{"formula": "polar o-phase (Pca21) ZrO₂ (011) film with 8 layers of metal ions and vacuum on both sides", "case": "clean slab at -1.5% equibiaxial strain, polar axis along [001], surfaces named for the initial (as-cut) polarization direction", "xc": "r²SCAN+rVV10", "remark": "not checked against measurements; the film left that phase as it relaxed, and what it became depends on the search", "average cation Bader charge in cation layer 7 (counted from the positive polar surface) [e]": 2.65, "average cation Bader charge in cation layer 8 (counted from the positive polar surface) [e]": 2.62}
{"formula": "a free-standing (-101) film of 8 cation layers cut from monoclinic (P21/c) HfO2", "case": "with 3 H2O taken up on each face per 35 Å² cell", "xc": "r²SCAN+rVV10", "remark": "not checked against measurements; sensitive to the arrangement of H", "average Bader charge per cation in cation layer 7 from the higher-E_vac surface [e]": 2.65, "average Bader charge per cation in cation layer 8 from the higher-E_vac surface [e]": 2.67}
{"formula": "a free-standing (001) film of 12 cation layers cut from polar orthorhombic (Pca21) Hf0.5Zr0.5O2", "case": "polar axis c, Hf and Zr in alternate planes, with 1 × (F⁻ added on the positive face and O replaced by F on the negative face) per 26 Å² cell", "xc": "r²SCAN+rVV10", "remark": "not checked against measurements", "average cation Bader charge in cation layer 7 (counted from the positive polar surface) [e]": 2.67, "average cation Bader charge in cation layer 8 (counted from the positive polar surface) [e]": 2.67, "average cation Bader charge in cation layer 9 (counted from the positive polar surface) [e]": 2.67, "average cation Bader charge in cation layer 10 (counted from the positive polar surface) [e]": 2.67, "average cation Bader charge in cation layer 11 (counted from the positive polar surface) [e]": 2.67, "average cation Bader charge in cation layer 12 (counted from the positive polar surface) [e]": 2.64}
{"formula": "unsupported (110) nanosheet of 16 cation layers taken from cubic rock-salt GaN (Fm-3m)", "case": "no adsorbates", "xc": "r²SCAN+rVV10", "remark": "not checked against measurements", "average cation Bader charge in cation layer 7 from the surface (averaged over both surfaces) [e]": 1.73, "average cation Bader charge in cation layer 8 from the surface (averaged over both surfaces) [e]": 1.74}